MnNb8 (space group Fmmm, no. 69) (at 4 GPa) was studied in DFT (r2SCAN), where its calculated band gap E_g equals 0.00 eV. AlIn2P2Sb (space group P-3m1, no. 164) was studied in PET-OMat-S (machine-learned potential), where its polycrystalline shear modulus in the Voigt-Reuss-Hill approximation equals 25.16 GPa, its modulus of elasticity (Hill average) equals 67.03 GPa, its c11 equals 104.3 GPa, its c12 equals 55.40 GPa, its c13 equals 43.98 GPa and its c33 equals 104.3 GPa. Experimentally, unstrained CaTiO3 (Pnma) has a band gap of 3.5 eV (powder). tetragonal calcium titanate (space group I4/mcm, no. 140) (+2.4% uniaxial strain along [100]) was studied in hybrid DFT (HSE06), where its calculated band gap E_g equals 3.72 eV. Within HSEsol, Mo4IrRhCo2 (space group P4/mmm) is found to have a calculated band gap E_g of 0.00 eV. SnPbS2 (space group Amm2, no. 38) was studied in rVV10, where its volume equals 25.8 A^3/atom. Within rev-vdW-DF2, RuMnCl6 (space group C2/m, no. 12) is found to have a total magnetic moment per atom of 0.71 Bohr magnetons per atom. Within HSE06+D3(BJ), C28H12F4N4O2S2 (space group P-1, no. 2) (at 2 GPa) is found to have a calculated E_g (direct) of 0.793 eV. Within DFT (r2SCAN), GaNbO4 (space group C2/m) (remark: doubtful) is found to have a hole conductivity effective mass (directional harmonic mean) of 2.320 m0. CoIr2W (space group Ama2, no. 40) was studied in DFT (LDA), where its enthalpy of formation equals -0.29 eV/atom. CaNa2Br4 (space group I4/mmm, no. 139) was studied in LAK, where its volume equals 34.6 A^3/atom. Pt2MnSc (space group P4/mmm, no. 123) (-2.4% biaxial strain in the (001) plane) was studied in SevenNet-0 (machine-learned potential), where its strain energy equals 6.431 meV per atom and its ⟨σ_∥⟩ (tension positive) equals -2.944 GPa. Pt2TaTe6 (space group C2/m) (on the lattice of Zr2TaTe6) was studied in rev-vdW-DF2, where its N(E) within ~0.2 eV of E_F equals 0.674 states/eV per atom.